{"formula": "rhombohedral MgZrN2 (magnesium zirconium nitride)", "sg": "R-3m, No. 166", "case": "(11-20) facet, 4.8 Å thick", "xc": "DFT (PBE)", "average nearest-neighbor distance ⟨d_NN⟩ [Å]": 2.169, "distance between the top and bottom atomic planes of the slab [Å]": 3.112, "shortest interatomic distance [Å]": 2.139}
{"formula": "HfO2", "sg": "Pbca", "case": "(001) surface, 5.1 Å film", "xc": "DFT (PBE)", "remark": "doubtful: it includes the strain energy of another functional's geometry", "γ_surf [J/m^2]": 1.51}